DFT results

Calculations on Ba5Ta2O9Cl2 in P63/mmc, No. 194 with r²SCAN shifted to the HSE06 gap yield a refractive index at 589 nm (across c) of 1.85 and a refractive index at 589 nm (along c) of 1.84. With r²SCAN shifted to the HSE06 gap, we obtain for Cs3LiTi7O16 in P1, No. 1 a refractive index at 589 nm (perpendicular to the ab plane) of 1.98, a refractive index at 589 nm (at 57° from a) of 2.05 and a refractive index at 589 nm (at 32° from b) of 2.17. Calculations on LiBaAlBi2 in I-4m2, No. 119 with r²SCAN+rVV10 shifted to the HSE06 gap yield a refractive index at 589 nm (across c) of 4.05 and a refractive index at 589 nm (along c) of 4.19. Calculations on K2PdP2 in Cmcm, No. 63 with r²SCAN+rVV10 shifted to the HSE06 gap yield a refractive index at 589 nm (along a) of 2.72, a refractive index at 589 nm (along b) of 3.66 and a refractive index at 589 nm (along c) of 4.17. With r²SCAN+rVV10 shifted to the HSE06 gap, we obtain for C5H4ClNO2 in P21/c, No. 14 a refractive index at 589 nm (along c) of 1.59, a refractive index at 589 nm (along b) of 1.78 and a refractive index at 589 nm (perpendicular to the bc plane) of 2.35. Calculations on PbGaPuO5 in C2/c with r²SCAN shifted to the HSE06 gap yield a refractive index at 589 nm (along b) of 2.28, a refractive index at 589 nm (at 4° from a) of 2.31 and a refractive index at 589 nm (nearly perpendicular to the ab plane) of 2.38. With r²SCAN+rVV10 shifted to the HSE06 gap, we obtain for KHgScCl6 in P-31c, No. 163 a refractive index at 589 nm (across c) of 1.85 and a refractive index at 589 nm (along c) of 1.80. Calculations on NH4MnPO4·H2O in Pnma, No. 62 with r²SCAN+U+rVV10 shifted to the HSE06 gap yield a refractive index at 589 nm (along a) of 1.60, a refractive index at 589 nm (along b) of 1.62 and a refractive index at 589 nm (along c) of 1.63. Calculations on TlAlF4 in C2/c with r²SCAN shifted to the HSE06 gap yield a refractive index at 589 nm (perpendicular to the bc plane) of 1.67, a refractive index at 589 nm (along b) of 1.74 and a refractive index at 589 nm (along c) of 1.75. With r²SCAN+rVV10 shifted to the HSE06 gap, we obtain for CsLiCeCl6 in P-31c, No. 163 a refractive index at 589 nm (across c) of 1.77 and a refractive index at 589 nm (along c) of 1.74. With r²SCAN+U+rVV10 shifted to the HSE06 gap, we obtain for Ti6CBr12 in P-1, No. 2 a refractive index at 589 nm (at 22° from c) of 2.70, a refractive index at 589 nm (at 63° from b) of 2.82 and a refractive index at 589 nm (at 37° from b) of 3.16. Calculations on Na2BeS2 in Ibam, No. 72 with r²SCAN shifted to the HSE06 gap yield a refractive index at 589 nm (along a) of 2.03, a refractive index at 589 nm (along b) of 2.02 and a refractive index at 589 nm (along c) of 2.08. With r²SCAN+rVV10 shifted to the HSE06 gap, we obtain for YPSe2S2 in P-1, No. 2 a refractive index at 589 nm (at 35° from c) of 2.44, a refractive index at 589 nm (at 32° from b) of 2.56 and a refractive index at 589 nm (at 11° from a) of 2.67. Calculations on Lu6IrBr10 in P-1, No. 2 with r²SCAN+rVV10 shifted to the HSE06 gap yield a refractive index at 589 nm (at 37° from c) of 2.62, a refractive index at 589 nm (at 32° from b) of 2.69 and a refractive index at 589 nm (at 30° from a) of 3.02. With r²SCAN shifted to the HSE06 gap, we obtain for SrMnOS in Pnma a refractive index at 589 nm (along a) of 2.11, a refractive index at 589 nm (along b) of 2.24 and a refractive index at 589 nm (along c) of 2.10. With r²SCAN+rVV10 shifted to the HSE06 gap, we obtain for C6H9BBr3P in P21/c, No. 14 a refractive index at 589 nm (nearly perpendicular to the bc plane) of 1.79, a refractive index at 589 nm (along b) of 1.79 and a refractive index at 589 nm (at 10° from c) of 1.83.